AlGa2PAs2 (P3m1), uniaxial strain ε = +1.2% along [0001] by GW (G₀W₀@LDA) => calculated smallest direct gap 1.087 eV
ordered Hf0.25Zr0.25Ti0.5O2 (P-4m2) by PBE => calculated smallest direct gap 2.430 eV